Computed values

With r2SCAN+rVV10, we obtain for a Li_Ge^× center in Li2CoGeS4 [#7] (periodic cell with 32 atoms) a total spin magnetic moment of the cell of 15 μ_B and a maximum atom-resolved spin moment of 2.568 μ_B.
With r2SCAN+rVV10, we obtain for a Co_Nb center in Sr2AlNbO6 [#225] (sublattice concentration 1/4) a total spin magnetic moment of the cell of 2 μ_B and a maximum atom-resolved spin moment of 1.342 μ_B.
Calculations on a Ti_Sc center (4-fold site) in Sc2ZnO4 [#160] (sublattice concentration 1/8) with PBEsol yield a total spin magnetic moment of the cell of 1 μ_B and a maximum atom-resolved spin moment of 0.592 μ_B.
With r2SCAN+D3(BJ), we obtain for a Va_F^× center in AgCu2BiF8 [#97] (periodic cell with 24 atoms) a total spin magnetic moment of the cell of 3 μ_B and a maximum atom-resolved spin moment of 0.736 μ_B.